Relaxed structures from a DFT study of these cases:
- an O vacancy with added H and F near the interface of amorphous Al2O3 on β-Ga2O3(-201)
- an O vacancy near the interface of amorphous Al2O3 on β-Ga2O3(-201)

They can include metastable forms and reference structures, such as a clean host or a free molecule. Learned potentials proposed many of the starting structures, and made any amorphous part.

A periodic cell (Al48FGa60HO161, charge +2), relaxed in r2SCAN:
271
Lattice="10.5862 0 0 0.3246 10.5813 0 0 0 25.3893" pbc="T T T"
Al 0.459 9.932 0.034
Ga 5.967 8.682 0.137
Ga 3.682 6.655 0.224
Ga 7.83 0.143 0.43
Ga 9.883 2.253 0.354
Ga 1.698 4.231 0.445
O 3.386 4.852 0.82
O 5.45 6.941 0.791
O 7.607 9.072 1.038
O 0.994 2.666 1.084
O 0.404 5.509 1.074
O 4.764 9.951 1.106
O 9.591 0.469 1.183
O 3.888 1.911 1.237
O 6.213 4.013 1.151
O 8.392 6.131 1.166
O 6.653 1.432 1.261
O 2.612 7.69 1.283
O 10.492 8.49 1.31
O 1.851 10.428 1.314
O 8.829 3.384 1.417
Ga 6.468 5.881 2.017
Ga 4.35 3.759 2.084
Ga 2.086 1.599 2.231
Ga 1.046 7.181 2.242
Ga 8.699 8.021 2.186
Ga 3.216 9.273 2.164
Ga 5.077 0.79 2.414
Ga 7.282 2.895 2.474
Ga 9.395 4.942 2.479
Ga 10.852 10.11 2.631
O 4.953 5.303 3.13
O 2.777 3.205 3.168
O 7.133 7.355 3.16
O 3.328 0.383 3.298
O 5.518 2.522 3.333
O 9.908 6.711 3.259
O 7.678 4.633 3.357
O 2.081 6.031 3.434
O 4.293 8.189 3.423
O 1.501 8.828 3.405
O 0.642 1.072 3.494
O 9.271 9.442 3.46
O 6.462 10.258 3.517
O 8.332 1.77 3.609
O 10.532 3.93 3.582
Ga 3.797 6.492 3.945
Ga 5.998 8.534 4.004
Ga 7.806 0.1 4.149
Ga 10.022 2.261 4.144
Ga 1.673 4.355 4.064
Ga 3.215 0.519 5.147
Ga 9.777 6.879 5.125
Ga 5.402 2.645 5.184
Ga 7.584 4.765 5.198
Ga 1.405 8.951 5.239
O 4.909 0.965 5.735
O 9.282 5.211 5.743
O 7.09 3.088 5.772
O 0.865 7.282 5.754
O 3.083 9.438 5.766
O 1.515 4.485 5.939
O 3.686 6.602 5.866
O 8.634 8.056 5.944
O 5.881 8.708 5.897
O 7.71 0.261 5.997
O 2.088 1.709 5.974
O 9.902 2.388 6.002
O 4.253 3.833 5.955
O 6.437 5.954 5.955
O 10.821 10.162 5.984
Ga 4.875 5.383 6.927
Ga 1.923 6.233 6.945
Ga 7.079 7.492 6.937
Ga 4.122 8.347 6.928
Ga 0.531 1.128 6.975
Ga 8.137 2.02 7
Ga 2.702 3.248 6.962
Ga 10.324 4.141 6.977
Ga 9.261 9.584 6.969
Ga 6.279 10.478 6.961
O 9.349 0.774 8.001
O 6.579 1.436 8.02
O 0.96 2.904 8.011
O 8.773 3.559 8.018
O 3.128 5.019 7.987
O 0.382 5.653 8.019
O 5.3 7.12 7.971
O 2.558 7.771 7.97
O 7.485 9.23 7.981
O 4.75 9.879 7.993
O 1.556 0.071 8.239
O 3.726 2.2 8.236
O 5.902 4.338 8.241
O 8.106 6.446 8.218
O 10.285 8.535 8.235
Ga 3.265 0.496 8.741
Ga 5.422 2.644 8.75
Ga 7.615 4.766 8.738
Ga 9.808 6.851 8.778
Ga 1.406 8.957 8.761
Ga 9.245 0.908 9.84
Ga 2.984 5.168 9.828
Ga 5.189 7.272 9.815
Ga 7.376 9.368 9.825
Ga 0.856 3.046 9.856
O 0.337 1.378 10.44
O 6.871 7.702 10.432
O 9.047 9.828 10.439
O 2.548 3.499 10.489
O 4.664 5.61 10.456
O 3.154 0.633 10.622
O 8.094 2.113 10.631
O 5.304 2.784 10.647
O 7.533 4.904 10.625
O 4.022 8.435 10.619
O 1.268 9.098 10.633
O 6.211 10.573 10.608
O 10.286 4.236 10.658
O 1.846 6.356 10.65
O 9.69 6.993 10.66
Ga 5.799 4.559 11.526
Ga 1.369 0.271 11.618
Ga 6.539 1.51 11.587
Ga 3.584 2.35 11.639
Ga 8.724 3.659 11.632
Ga 4.663 9.968 11.603
Ga 0.31 5.777 11.677
Ga 7.931 6.65 11.671
Ga 2.474 7.871 11.655
Ga 10.109 8.75 11.652
O 6.951 3.313 12.646
O 10.714 10.306 12.65
O 4.742 1.168 12.738
O 2.041 1.799 12.656
O 6.365 6.043 12.686
O 8.562 8.165 12.686
O 2.874 9.598 12.655
O 9.149 5.419 12.76
O 0.701 7.551 12.787
O 5.697 8.919 12.826
O 7.519 0.474 12.858
O 9.729 2.631 12.886
O 4.388 3.881 12.927
O 1.394 4.689 12.85
O 3.498 6.817 12.941
Ga 9.221 0.938 13.348
Ga 0.873 3.014 13.348
Ga 5.199 7.265 13.431
Ga 7.386 9.357 13.38
Ga 3.042 5.141 13.513
Al 5.928 3.418 14.054
Al 2.732 9.718 14.412
Al 9.169 5.624 14.532
Al 4.592 1.121 14.552
Al 0.545 7.699 14.594
O 4.383 10.088 14.928
O 6.171 1.853 14.953
O 1.264 0.262 15.138
F 8.842 3.988 15.103
O 0.186 6.039 15.116
O 9.047 1.044 15.195
O 0.802 2.926 15.194
O 2.132 8.252 15.179
O 7.245 9.506 15.232
O 5.529 4.604 15.277
O 2.841 5.063 15.311
O 7.984 6.671 15.312
O 5.329 7.387 15.29
O 3.526 2.319 15.383
O 9.94 8.799 15.411
Al 6.396 6.089 15.936
Al 7.214 0.658 16.008
Al 1.881 1.706 15.997
Al 9.834 2.807 16.166
Al 3.98 3.926 16.208
Al 5.506 9.043 16.156
Al 10.479 10.401 16.161
Al 8.421 8.283 16.413
Al 1.359 5.23 16.476
O 5.566 0.174 16.961
O 8.092 2.515 17.035
Al 2.304 8.352 16.991
O 0.076 1.424 17.128
O 10.513 4.217 17.194
O 6.718 8.106 17.339
O 3.925 9.059 17.269
O 8.605 10.36 17.258
O 6.932 5.282 17.404
O 1.476 6.826 17.365
O 0.996 9.514 17.445
O 2.575 1.05 17.549
O 2.622 4.21 17.487
O 5.062 3.566 17.729
O 9.288 7.229 17.7
H 8.549 2.084 17.777
Al 4.062 0.148 17.91
Al 6.894 3.54 18.166
Al 1.042 0.467 18.307
Al 8.228 5.967 18.384
Al 0.315 7.446 18.724
Al 3.766 4.138 18.799
Al 7.69 0.406 18.916
Al 10.228 4.136 18.939
O 8.465 4.272 18.994
O 6.633 1.902 19.069
Al 6.564 8.214 19.135
O 4.386 0.437 19.643
O 10.677 5.773 19.568
O 2.063 7.928 19.62
O 4.133 5.59 19.686
O 7.457 6.781 19.736
O 4.874 8.333 19.721
O 0.446 2.871 19.848
O 7.485 9.553 19.775
O 9.094 0.69 19.875
O 10.264 8.598 19.936
O 1.133 0.184 19.965
O 3.456 2.915 20.019
Al 5.209 2.066 20.249
Al 3.552 7.193 20.166
Al 1.909 3.053 20.846
Al 4.404 9.722 20.805
Al 10.484 1.27 20.919
O 5.811 3.728 20.887
Al 1.205 9.115 20.874
Al 9.038 9.564 20.936
Al 5.016 5.303 21.34
Al 0.309 5.824 21.33
Al 7.97 6.481 21.422
O 1.647 4.657 21.669
O 9.228 5.227 21.838
O 4.063 6.856 21.832
O 2.901 9.427 21.764
O 5.417 1.472 21.936
O 10.574 10.234 21.924
O 1.533 1.809 21.968
O 0.898 7.332 22.004
O 8.637 8.01 21.957
O 6.385 6.234 22.082
O 5.53 9.314 22.088
O 9.468 2.199 22.229
O 8.131 10.544 22.32
Al 5.604 3.119 22.747
O 4.278 4.37 22.722
Al 6.149 0.064 22.757
Al 5.468 7.641 22.849
Al 8.882 3.725 22.904
Al 9.239 0.648 23.24
Al 2.648 4.753 23.17
O 7.178 3.694 23.469
Al 3.096 9.407 23.566
Al 1.727 1.714 23.692
Al 0.979 7.364 23.746
Al 8.618 8.267 23.715
O 6.905 7.952 24.003
O 3.049 0.528 24.099
O 2.062 3.402 24.149
O 2.196 6.125 24.212
O 9.868 7.023 24.248
O 4.258 8.159 24.199
O 1.516 8.951 24.26
O 0.224 1.023 24.362
O 5.265 2.402 24.388
O 9.747 4.132 24.409
O 9.403 9.72 24.409
O 6.19 10.491 24.505
O 8.252 1.667 24.675
Al 4.482 0.964 25.148
Al 6.808 2.871 25.139
Al 9.585 5.639 25.306

A periodic cell (Al48FGa60HO161), relaxed in r2SCAN:
271
Lattice="10.5862 0 0 0.3246 10.5813 0 0 0 25.3893" pbc="T T T"
Al 0.463 9.924 0.036
Ga 5.967 8.68 0.133
Ga 3.687 6.645 0.235
Ga 7.832 0.145 0.427
Ga 9.882 2.244 0.353
Ga 1.703 4.221 0.453
O 3.397 4.84 0.787
O 5.457 6.935 0.765
O 0.417 5.504 1.049
O 7.62 9.063 1.002
O 0.996 2.647 1.055
O 6.21 4.013 1.134
O 8.397 6.127 1.144
O 4.766 9.953 1.08
O 9.592 0.467 1.165
O 6.655 1.438 1.229
O 3.889 1.906 1.22
O 2.605 7.697 1.255
O 10.495 8.493 1.289
O 1.85 10.425 1.296
O 8.809 3.389 1.374
Ga 6.466 5.879 2.015
Ga 4.35 3.757 2.081
Ga 2.083 1.595 2.229
Ga 1.047 7.185 2.243
Ga 8.698 8.02 2.183
Ga 3.213 9.27 2.166
Ga 5.066 0.791 2.419
Ga 7.276 2.897 2.473
Ga 9.385 4.946 2.478
Ga 10.848 10.11 2.633
O 2.763 3.213 3.129
O 4.945 5.307 3.103
O 7.126 7.36 3.132
O 9.905 6.715 3.24
O 3.321 0.379 3.283
O 5.512 2.521 3.315
O 7.669 4.635 3.34
O 2.086 6.025 3.403
O 4.297 8.181 3.392
O 1.501 8.828 3.393
O 9.261 9.447 3.436
O 0.633 1.077 3.472
O 10.533 3.919 3.543
O 6.468 10.248 3.479
O 8.337 1.76 3.573
Ga 3.796 6.49 3.957
Ga 5.994 8.53 4.011
Ga 1.669 4.357 4.066
Ga 7.798 0.1 4.154
Ga 10.016 2.262 4.152
Ga 3.203 0.525 5.149
Ga 9.761 6.884 5.123
Ga 5.388 2.651 5.184
Ga 7.567 4.771 5.198
Ga 1.392 8.954 5.242
O 4.907 0.96 5.707
O 7.085 3.083 5.744
O 9.274 5.206 5.717
O 0.858 7.279 5.734
O 3.077 9.436 5.746
O 4.228 3.847 5.919
O 1.495 4.49 5.928
O 6.414 5.97 5.924
O 3.67 6.612 5.859
O 8.617 8.063 5.935
O 5.869 8.72 5.891
O 7.697 0.268 5.992
O 2.068 1.72 5.952
O 9.877 2.391 5.996
O 10.804 10.171 5.97
Ga 4.859 5.386 6.922
Ga 7.062 7.495 6.939
Ga 4.107 8.358 6.937
Ga 0.516 1.135 6.977
Ga 8.116 2.03 7.012
Ga 2.689 3.255 6.958
Ga 10.299 4.146 6.982
Ga 1.908 6.237 6.952
Ga 9.246 9.592 6.973
Ga 6.263 10.488 6.97
O 9.332 0.777 8.007
O 6.561 1.443 8.02
O 0.932 2.9 7.991
O 8.747 3.569 8.026
O 3.116 5.022 7.976
O 0.363 5.658 8.015
O 5.29 7.128 7.962
O 2.54 7.78 7.966
O 7.474 9.234 7.982
O 4.73 9.892 7.991
O 1.54 0.083 8.245
O 3.72 2.206 8.22
O 5.888 4.337 8.214
O 8.082 6.443 8.222
O 10.27 8.543 8.238
Ga 3.251 0.513 8.762
Ga 5.41 2.654 8.778
Ga 7.583 4.769 8.781
Ga 9.787 6.856 8.78
Ga 1.393 8.966 8.773
Ga 0.811 3.046 9.836
Ga 2.984 5.162 9.831
Ga 5.172 7.271 9.813
Ga 7.362 9.373 9.829
Ga 9.217 0.907 9.852
O 0.302 1.388 10.477
O 2.493 3.494 10.456
O 4.663 5.616 10.456
O 6.851 7.711 10.452
O 9.031 9.826 10.474
O 3.137 0.659 10.647
O 4.013 8.45 10.623
O 6.209 10.57 10.641
O 8.073 2.096 10.689
O 5.306 2.786 10.664
O 10.242 4.226 10.67
O 7.479 4.896 10.673
O 1.838 6.349 10.673
O 9.669 6.996 10.669
O 1.256 9.109 10.655
Ga 1.367 0.285 11.631
Ga 6.492 1.524 11.632
Ga 8.684 3.658 11.635
Ga 2.469 7.882 11.645
Ga 4.651 9.983 11.605
Ga 3.552 2.42 11.664
Ga 5.7 4.547 11.662
Ga 0.281 5.773 11.653
Ga 7.893 6.639 11.665
Ga 10.099 8.746 11.67
O 4.766 1.197 12.746
O 2.017 1.802 12.698
O 6.923 3.311 12.738
O 4.169 3.956 12.727
O 6.353 6.052 12.744
O 8.556 8.142 12.721
O 2.887 9.622 12.677
O 10.719 10.3 12.694
O 9.113 5.425 12.771
O 0.688 7.555 12.803
O 7.498 0.487 12.935
O 1.286 4.722 12.905
O 5.667 8.936 12.874
O 9.663 2.669 12.99
O 3.455 6.873 12.975
Ga 9.222 0.93 13.36
Ga 0.841 3.019 13.353
Ga 2.981 5.167 13.446
Ga 5.171 7.266 13.443
Ga 7.376 9.345 13.37
Al 2.802 9.741 14.424
Al 4.691 1.22 14.518
Al 6.686 3.437 14.452
Al 9.127 5.691 14.505
Al 0.577 7.688 14.588
F 8.383 4.043 15.019
O 4.442 10.185 14.976
O 6.318 1.818 15.099
O 10.738 6.026 15.138
O 1.319 0.256 15.192
O 0.816 2.906 15.235
O 2.167 8.261 15.176
O 9.107 1.046 15.253
O 5.64 4.595 15.281
O 2.866 5.083 15.279
O 5.301 7.397 15.322
O 7.271 9.469 15.256
O 3.592 2.343 15.386
O 7.991 6.718 15.359
O 9.987 8.789 15.435
Al 1.983 1.714 15.988
Al 6.403 6.155 15.998
Al 7.267 0.551 16.053
Al 4.043 3.957 16.131
Al 5.53 9.046 16.154
Al 10.572 10.368 16.16
Al 9.907 2.673 16.258
Al 1.376 5.199 16.441
Al 8.458 8.286 16.429
Al 2.35 8.31 16.971
O 5.646 0.108 17.054
O 8.188 2.535 17.125
O 0.114 1.357 17.199
O 10.492 4.19 17.182
O 6.728 8.049 17.348
O 3.951 9.045 17.272
O 8.643 10.29 17.29
O 2.638 4.176 17.44
O 6.963 5.284 17.433
O 1.511 6.793 17.356
O 1.051 9.46 17.469
O 2.632 1.04 17.556
O 5.093 3.577 17.716
O 9.322 7.23 17.718
Al 4.105 0.123 17.92
H 8.609 2.165 17.922
Al 6.909 3.558 18.213
Al 1.119 0.414 18.314
Al 8.256 5.98 18.405
Al 0.351 7.458 18.714
Al 3.772 4.124 18.759
Al 7.697 0.395 18.912
Al 10.244 4.146 18.942
O 8.484 4.293 19.044
O 6.645 1.901 19.076
Al 6.573 8.21 19.137
O 10.71 5.776 19.562
O 2.074 7.916 19.624
O 4.393 0.431 19.656
O 4.134 5.578 19.662
O 4.88 8.329 19.713
O 0.461 2.878 19.846
O 7.472 6.789 19.75
O 7.493 9.547 19.779
O 9.1 0.695 19.87
O 10.279 8.595 19.937
O 1.155 0.172 19.976
O 3.465 2.916 20
Al 5.212 2.065 20.244
Al 3.564 7.18 20.151
Al 1.924 3.059 20.842
Al 4.41 9.711 20.809
Al 10.496 1.268 20.91
O 5.827 3.73 20.86
Al 1.212 9.101 20.89
Al 9.049 9.563 20.938
Al 5.025 5.296 21.323
Al 0.324 5.83 21.326
Al 7.982 6.484 21.434
O 1.663 4.662 21.663
O 9.244 5.231 21.829
O 4.078 6.846 21.812
O 2.913 9.419 21.767
O 5.428 1.476 21.927
O 10.584 10.234 21.916
O 1.548 1.812 21.961
O 0.905 7.341 22
O 8.649 8.013 21.963
O 6.392 6.225 22.078
O 5.555 9.307 22.07
O 9.481 2.2 22.213
O 8.141 10.555 22.301
Al 6.161 0.064 22.746
Al 5.617 3.114 22.749
O 4.285 4.356 22.696
Al 5.477 7.639 22.847
Al 8.893 3.722 22.895
Al 9.248 0.649 23.238
Al 2.661 4.749 23.172
O 7.19 3.692 23.454
Al 3.102 9.409 23.573
Al 1.734 1.713 23.691
Al 0.988 7.362 23.748
Al 8.626 8.259 23.728
O 6.911 7.945 23.991
O 3.061 0.531 24.086
O 2.071 3.4 24.14
O 2.212 6.132 24.186
O 9.876 7.014 24.238
O 4.268 8.165 24.176
O 1.52 8.954 24.247
O 0.23 1.017 24.344
O 5.279 2.398 24.378
O 9.762 4.135 24.383
O 9.414 9.716 24.39
O 6.196 10.487 24.484
O 8.261 1.659 24.648
Al 4.495 0.957 25.149
Al 6.82 2.867 25.148
Al 9.594 5.627 25.3

A periodic cell (Al48FGa60HO161), relaxed in r2SCAN:
271
Lattice="10.5862 0 0 0.3246 10.5813 0 0 0 25.3893" pbc="T T T"
Al 0.464 9.922 0.033
Ga 5.973 8.675 0.131
Ga 3.688 6.646 0.225
Ga 9.884 2.244 0.346
Ga 7.833 0.14 0.421
Ga 1.698 4.225 0.447
O 3.391 4.844 0.798
O 5.457 6.935 0.774
O 7.615 9.068 1.02
O 0.991 2.657 1.068
O 6.21 4.014 1.14
O 0.408 5.505 1.054
O 8.394 6.127 1.143
O 4.767 9.951 1.084
O 9.594 0.466 1.171
O 6.658 1.435 1.238
O 3.888 1.906 1.222
O 2.609 7.693 1.26
O 10.495 8.49 1.291
O 1.851 10.425 1.298
O 8.81 3.388 1.375
Ga 6.468 5.876 2.011
Ga 4.35 3.757 2.076
Ga 2.084 1.597 2.223
Ga 1.045 7.184 2.235
Ga 8.7 8.019 2.178
Ga 3.214 9.272 2.157
Ga 5.069 0.793 2.413
Ga 7.278 2.898 2.469
Ga 9.389 4.944 2.467
Ga 10.849 10.112 2.627
O 2.768 3.21 3.139
O 4.946 5.305 3.108
O 7.129 7.356 3.136
O 9.903 6.714 3.237
O 3.321 0.382 3.28
O 5.514 2.523 3.313
O 7.673 4.636 3.337
O 2.079 6.026 3.402
O 4.294 8.185 3.389
O 1.498 8.828 3.391
O 9.265 9.444 3.44
O 0.638 1.075 3.477
O 10.529 3.925 3.549
O 6.465 10.254 3.481
O 8.339 1.766 3.574
Ga 3.791 6.493 3.939
Ga 5.993 8.533 3.994
Ga 7.801 0.104 4.139
Ga 10.019 2.263 4.146
Ga 1.668 4.356 4.061
Ga 3.19 0.539 5.137
Ga 9.755 6.891 5.111
Ga 5.384 2.661 5.174
Ga 7.566 4.779 5.188
Ga 1.381 8.962 5.234
O 4.892 0.975 5.7
O 7.078 3.096 5.744
O 9.267 5.22 5.724
O 0.846 7.289 5.735
O 3.063 9.452 5.737
O 3.659 6.618 5.84
O 4.222 3.852 5.912
O 1.491 4.496 5.924
O 6.412 5.977 5.915
O 8.612 8.069 5.929
O 5.86 8.73 5.873
O 7.692 0.284 5.975
O 2.061 1.729 5.955
O 9.875 2.402 5.991
O 10.798 10.182 5.965
Ga 4.855 5.393 6.902
Ga 1.906 6.245 6.937
Ga 7.051 7.508 6.923
Ga 4.096 8.371 6.907
Ga 6.252 10.502 6.941
Ga 0.511 1.142 6.978
Ga 8.111 2.039 7
Ga 2.687 3.26 6.956
Ga 10.3 4.15 6.97
Ga 9.238 9.605 6.958
O 5.269 7.138 7.926
O 7.465 9.261 7.946
O 9.325 0.789 7.994
O 6.556 1.448 8.011
O 0.925 2.912 7.994
O 8.748 3.577 8.027
O 3.118 5.029 7.957
O 0.364 5.66 8.017
O 2.538 7.789 7.956
O 4.724 9.899 7.983
O 1.533 0.09 8.246
O 3.715 2.215 8.225
O 5.881 4.345 8.21
O 8.066 6.46 8.222
O 10.264 8.555 8.229
Ga 9.78 6.866 8.745
Ga 3.244 0.519 8.767
Ga 5.409 2.658 8.779
Ga 7.576 4.776 8.769
Ga 1.388 8.971 8.774
Ga 9.2 0.927 9.837
Ga 0.786 3.075 9.839
Ga 3.008 5.167 9.806
Ga 5.096 7.326 9.759
Ga 7.32 9.482 9.777
O 6.777 7.81 10.336
O 4.672 5.657 10.434
O 9.008 9.843 10.436
O 0.272 1.418 10.472
O 2.466 3.531 10.454
O 5.833 0.054 10.613
O 8.024 2.116 10.65
O 1.882 6.397 10.625
O 3.978 8.506 10.608
O 3.099 0.686 10.65
O 5.287 2.823 10.666
O 10.222 4.265 10.72
O 7.499 4.946 10.676
O 9.654 6.976 10.667
O 1.228 9.119 10.657
Ga 7.832 6.797 11.461
Ga 1.341 0.318 11.64
Ga 6.456 1.549 11.647
Ga 8.652 3.625 11.61
Ga 0.378 5.815 11.573
Ga 4.63 10.023 11.62
Ga 3.511 2.446 11.672
Ga 5.671 4.566 11.653
Ga 2.472 7.927 11.655
Ga 10.077 8.782 11.67
O 8.498 8.178 12.637
O 4.716 1.206 12.735
O 1.966 1.849 12.691
O 4.129 3.995 12.703
O 6.375 6.106 12.683
O 2.86 9.637 12.688
O 10.696 10.315 12.678
O 6.895 3.345 12.755
O 0.652 7.531 12.794
O 5.666 8.943 12.843
O 7.49 0.495 12.891
O 1.224 4.758 12.921
O 9.625 2.677 12.971
O 8.822 5.394 13.033
O 3.457 6.877 12.963
H 7.82 5.51 13.09
Ga 9.201 0.936 13.373
Ga 0.791 3.041 13.414
Ga 7.359 9.372 13.412
Ga 2.945 5.183 13.47
Ga 5.167 7.289 13.46
Al 2.788 9.727 14.447
Al 4.641 1.212 14.52
Al 6.671 3.413 14.496
Al 0.575 7.664 14.595
Al 9.142 5.637 14.773
O 6.258 1.792 15.034
O 4.434 10.167 14.964
F 8.37 4.007 15.107
O 1.298 0.229 15.195
O 9.111 0.993 15.238
O 0.192 6.001 15.181
O 2.168 8.229 15.177
O 0.713 2.88 15.272
O 5.621 4.611 15.263
O 2.845 5.05 15.291
O 5.301 7.415 15.321
O 7.262 9.513 15.274
O 3.526 2.324 15.379
O 7.972 6.737 15.413
O 9.983 8.75 15.422
Al 1.9 1.7 16.021
Al 6.38 6.175 16.046
Al 7.303 0.693 16.13
Al 4.034 3.917 16.136
Al 5.548 9.083 16.163
Al 10.543 10.324 16.179
Al 9.75 2.581 16.373
Al 1.375 5.153 16.489
Al 8.447 8.342 16.483
O 8.002 2.344 17.008
Al 2.36 8.283 16.983
O 5.643 0.135 17.069
O 0.118 1.306 17.208
O 10.442 4.152 17.201
O 3.952 9.048 17.274
O 8.693 10.209 17.268
O 6.961 5.243 17.42
O 1.521 6.762 17.374
O 6.71 8.049 17.355
O 2.638 4.153 17.464
O 1.048 9.415 17.477
O 2.615 1.021 17.567
O 5.096 3.523 17.68
O 9.311 7.199 17.729
Al 4.104 0.132 17.941
Al 6.987 3.409 18.111
Al 1.117 0.366 18.328
Al 8.232 5.937 18.413
Al 0.345 7.426 18.717
Al 3.813 4.099 18.756
Al 7.784 0.477 18.875
Al 10.215 4.094 18.961
O 8.465 4.24 19.024
O 6.642 1.885 19.14
Al 6.6 8.239 19.146
O 10.699 5.738 19.565
O 2.092 7.883 19.637
O 4.382 0.425 19.679
O 4.173 5.555 19.665
O 7.472 6.788 19.75
O 4.9 8.325 19.721
O 7.535 9.589 19.734
O 9.152 0.658 19.903
O 0.476 2.851 19.86
O 10.296 8.57 19.944
O 1.186 0.136 19.991
O 3.489 2.911 20.012
Al 3.594 7.159 20.143
Al 5.23 2.048 20.278
Al 1.943 3.05 20.839
Al 4.411 9.7 20.818
Al 10.536 1.247 20.926
O 5.825 3.703 20.942
Al 1.226 9.07 20.898
Al 9.062 9.575 20.909
Al 5.037 5.279 21.345
Al 0.33 5.811 21.322
Al 7.988 6.479 21.428
O 1.671 4.649 21.668
O 9.246 5.221 21.834
O 4.09 6.835 21.814
O 2.92 9.398 21.785
O 8.649 8.014 21.949
O 10.605 10.215 21.938
O 5.416 1.455 21.965
O 1.572 1.802 21.965
O 0.909 7.321 22.006
O 6.406 6.217 22.092
O 5.562 9.293 22.079
O 9.5 2.19 22.227
O 8.151 10.542 22.31
O 4.291 4.371 22.744
Al 6.169 0.049 22.75
Al 5.618 3.111 22.763
Al 5.485 7.626 22.846
Al 8.898 3.712 22.897
Al 9.259 0.636 23.233
Al 2.659 4.743 23.177
O 7.199 3.687 23.477
Al 3.105 9.396 23.58
Al 1.743 1.704 23.694
Al 0.985 7.355 23.748
Al 8.63 8.265 23.707
O 6.919 7.943 23.997
O 3.064 0.519 24.098
O 2.069 3.392 24.148
O 2.203 6.122 24.201
O 9.872 7.015 24.236
O 4.272 8.149 24.186
O 1.524 8.941 24.259
O 0.239 1.011 24.354
O 5.282 2.398 24.397
O 9.77 4.129 24.389
O 9.415 9.711 24.401
O 6.207 10.482 24.495
O 8.268 1.654 24.657
Al 4.5 0.954 25.148
Al 6.828 2.866 25.15
Al 9.588 5.629 25.293
